Simulation summary

PBEsol on HSE06 geometries gives a nearest-neighbor Hf$_{\mathrm{Al}}$–H$_{\mathrm{i}}$ pair in theta-Al$_{2}$O$_{3}$ (charge -1, spin 1/2, on the Al site with 6 O at a mean 1.93 Å, about Cs symmetry, nucleus: Al with 4 O at 1.77 to 1.86 Å, 2.88 Å from the atom with the most spin) an aluminum-27 nuclear quadrupole coupling eQV_zz/h of -4.76 MHz and an integrated spin magnetization in the atom's Voronoi volume of 0.194 electrons.
DD-PBE0 on HSE06 geometries gives a nearest-neighbor Zr$_{\mathrm{Al}}$–H$_{\mathrm{i}}$ pair in AlN (charge -1, spin 1/2, about Cs symmetry, nucleus: Al with 4 N at 1.83 to 1.91 Å, 5.31 Å from the atom with the most spin) (remark: the sign means little, as η is near 1) an aluminum-27 nuclear quadrupole coupling eQV_zz/h of -3.74 MHz.